{"compound": "conversion of the ring substituent C(CH3)2 to C(CH2)(CH3) in adsorbed cyclo[C(C(CH3)2)CHCHC(CH3)CHCH] by O*, with formation of OH*, on Ru(0001)", "method": "harmonic transition-state theory on RPBE//rev-vdW-DF2", "lg(kf/s⁻¹) at 200 °C, site-normalised, unit coverages": -3.1, "lg(kf/s⁻¹) at 300 °C, site-normalised, unit coverages": -0.4, "lg(kf/s⁻¹) at 400 °C, site-normalised, unit coverages": 1.6, "log₁₀(k_−1/s⁻¹), reverse step, per site with θ = 1 for each reacting adsorbate, T = 300 °C": 2.1}
{"compound": "removal of the CH3C(CH2)(CH3)N ligand from adsorbed Mo(CH3C(CH2)(CH3)N) on Mo(321) to form Mo* + CH3C(CH2)(CH3)N*", "method": "harmonic transition-state theory on RPBE//rev-vdW-DF2", "remark": "an earlier saddle may be higher", "log₁₀ of the forward rate constant kf (s⁻¹) at 200 °C": 9.9, "log₁₀ of the forward rate constant kf (s⁻¹) at 300 °C": 10.5, "log₁₀ of the forward rate constant kf (s⁻¹) at 400 °C": 11.0, "log₁₀(k_−1/s⁻¹), reverse step, per site with θ = 1 for each reacting adsorbate, T = 300 °C": 8.6}